Calculated properties

* MgPd8 [I4/mmm], (110) surface, slab thickness = 11.7 Å: r²SCAN work function φ 4.98 eV
* monoclinic zinc tungstate, P at the Zn position (PZn), 1-in-8 replacement: HSE06 substitution energy E_sub 2.62 eV
* Ba3Nb2TiO9 [P-3m1], neutral O vacancy (next to 2 Nb), 30-atom cell: GGA-PBEsol N(E) within ~0.4 eV of E_F 0.335 states/eV per atom
* Ir2ZnGa [Fm-3m], neutral vacant Ir site (VIr), 32-atom supercell: r²SCAN+SOC N(E) within ~0.4 eV of E_F 0.346 states/eV per atom
* Ti2Sn, slab cut parallel to the (10-10) plane, thickness ≈ 8 Å: WC work function φ 4.23 eV
* Pd3Cu3Ga2 [Pmmm], neutral vacant Cu site (VCu) (next to 4 Cu, 4 Ga and 4 Pd), 32-site supercell, all Δμ = 0 relative to the elemental phases: r²SCAN formation enthalpy 0.68 eV
* BeHg2PbS4 [P-42m]: SCAN m_e* 0.26 m₀
* Cs2Y2S3Te [P3m1]: HSE12 computed width of the largest electronic gap close to E_F 1.951 eV, computed HOMO-LUMO energy gap ΔE_HL 1.951 eV
* TaNbPd4 [Cmmm]: MS-B86bl (remark: doubtful: it includes the strain energy of another functional's geometry) mixing energy relative to TaPd2 and NbPd2 in the I4/mmm structure -0.543 meV atom⁻¹
* Ca4AuAgN2 [Amm2], (010) surface, slab thickness = 5.3 Å: GGA-PBEsol work function φ 3.09 eV
* L12 TaRh3 [Pm-3m], Ru substituting for Ta, 1 in 8: MACE-MPA-0 (machine-learned potential) substitution energy E_sub 3.06 eV
* Ba2SH2 [P-3m1], (10-11) surface, slab thickness = 10.2 Å: r²SCAN E_vac − E_CBM 0.45 eV
* ZnGeN2 (zinc germanium nitride) [R3m]: PET-MAD-S 1.6 (machine-learned potential) G_VRH 88.45 GPa, Hill-averaged Young's modulus 224.0 GPa, elastic stiffness constant C11 304.2 GPa, elastic stiffness constant C12 107.7 GPa, elastic stiffness constant C13 71.25 GPa, elastic stiffness constant C33 327.4 GPa
* Mg2La3Pt2AuIn [Amm2], (010) surface, slab thickness = 19.7 Å: AM05 work function φ 1.96 eV
* InGa5Te4S2 [Cm], two-dimensional crystal, 3 layers thick: HSE06+D3(BJ) (remark: doubtful) E_vac − E_VBM 5.59 eV
* CuCo2O4 (copper cobaltite) [Fd-3m], neutral F interstitial (F_i), 28-atom supercell: HSE12s total magnetization of the cell 5 Bohr magnetons, largest single-site spin moment (m_max) 1.138 Bohr magnetons
* YPtPdIn, slab cut parallel to the (110) plane, thickness ≈ 12 Å: r²SCAN computed E_g 0.00 eV
* CrPd2O6 [C2/m]: r²SCAN+rVV10 mean interlayer d-spacing 4.303 Å
* IrCoNiAl3 [Amm2], (010) surface, slab thickness = 4.1 Å: r²SCAN work function φ 4.90 eV
* Zn2Ga2N2SO [Pm]: AK13 computed E_g 1.50 eV
* Nb4InGaB2 [P-6m2], Cd at the In position (CdIn), 1-in-4 replacement: vdW-DF3-opt1 (remark: doubtful: it includes the strain energy of another functional's geometry) substitution energy E_sub 0.65 eV
* Ni2AuZn [I-4m2], (100) surface, slab thickness = 7.5 Å: GGA-PBEsol mean nearest-neighbor separation 2.513 Å, z_max − z_min of the slab's atomic positions 5.762 Å, minimum nearest-neighbour distance 2.464 Å
* Al6N4PSb [Cm], neutral vacant Al site (VAl) (site 1 of 6), 24-site supercell, all Δμ = 0 relative to the elemental phases: mBEEF (remark: doubtful: it includes the strain energy of another functional's geometry) formation enthalpy 2.32 eV
* Ba2FeBiO6 [Fm-3m]: GGA-PBEsol (remark: not the ground state; without LO-TO splitting) maximum zone-center phonon frequency (no LO-TO splitting) 598 cm⁻¹